r2SCAN+rVV10 run on free-standing (110)-oriented film of polar orthorhombic HfO2 (Pmn21, 5 cation layers thick), indexed using lattice parameters 3.4, 5.1 and 3.8 Å, applied biaxial strain of +1.5%, nothing adsorbed (remark: this method missed its lab check) finished: interlayer relaxation between cation layers 1 and 2 relative to the bulk (numbered from the surface, averaged over both faces) = -0.8 %, interlayer relaxation between cation layers 2 and 3 relative to the bulk (numbered from the surface, averaged over both faces) = 0.1 %
r2SCAN+rVV10 run on Pca2_1 Hf0.5Zr0.5O2 (100) slab in vacuum (4 cation layers), P ∥ c, alternating Hf/Zr planes, 2 H2O(ads)/26 Å² on each face (remark: not checked against measurements) finished: percent change in the distance between cation planes 1 and 2 with respect to the bulk (counting from the positively polarized surface) = 0.2 %, percent change in the distance between cation planes 2 and 3 with respect to the bulk (counting from the positively polarized surface) = 0.1 %, percent change in the distance between cation planes 3 and 4 with respect to the bulk (counting from the positively polarized surface) = 0.9 %
r2SCAN+rVV10 run on substrate-free ZrO2 film 6 cation layers thick, cut parallel to the (110) plane of the tetragonal P42/nmc crystal, indexing cell 3.6 × 3.6 × 5.2 Å, surface cell 1×2, adsorbates: none, symmetry: constrained (remark: this method missed its lab check; keeps its phase only while its symmetry is held) finished: interlayer relaxation between cation layers 1 and 2 relative to the bulk (numbered from the surface, averaged over both faces) = -3.4 %, interlayer relaxation between cation layers 2 and 3 relative to the bulk (numbered from the surface, averaged over both faces) = 2.2 %, interlayer relaxation between cation layers 3 and 4 relative to the bulk (numbered from the surface, averaged over both faces) = 0.0 %